Q: What does PET-OMat, on slabs that it relaxed and DFT didn't give for Cd2SiO4 (Fddd) (face: (0 1 0))?
A: The weighted surface energy of the Wulff shape (slabs relaxed by MLIP only) is 0.63 J/m², the fraction of the equilibrium crystal shape covered by its dominant {hkl} family, from slabs relaxed only with a machine-learning potential is 73 %, the flatness of the equilibrium crystal shape from slabs relaxed only with a machine-learned interatomic potential is 1.25, the equilibrium morphology elongation from slabs optimized solely with a machine-learned force field is 1.11, the sphericity of the equilibrium crystal shape (MLIP-only slab relaxation) is 0.89 and the {010} area fraction of the Wulff shape (slabs relaxed by MLIP only) is 13 %.

Task: estimate the r²SCAN result for IrOsSmP2 (P4/nmm).
Answer: ΔH_f -1.02 eV/atom

Task: estimate the HSE result for Rb2Re3Se6 (C2/c).
Answer: computed smallest direct band-gap energy E_g,dir 1.90 eV

Q: What does r²SCAN give for interstitial O in Ba5Nb2O10 (C2)?
A: The binding energy E_b of one inserted O atom is 0.75 eV, the effective volume of one added oxygen atom is 6.1 Å3 and the O-induced change in net cell magnetic moment (one atom added) is 0.00 Bohr magnetons.

Q: What does PBEsol give for Si: silicon with 1 P and 2 Sb added, and 4 Si removed, in charge state +2, structure 09649b?
A: The relative energy (starting structure = 0) is 0.90 eV.

Task: estimate the r²SCAN result for Cd2Hg2Np (C2/m).
Answer: cell volume per atom 24.7 A^3/atom

Task: estimate the r²SCAN result for Pt8Y5Sr3 (Pm-3m).
Answer: cell volume per atom 22.1 A^3/atom

Q: What does r²SCAN+rVV10 give for HfTlS2 (P3m1)?
A: The D_calc is 7.64 g/cm^3, the energy above the convex hull of competing phases is 30 meV/atom, the cohesive energy is 5.14 eV/atom and the D(E_F) is 0.47 per eV per atom.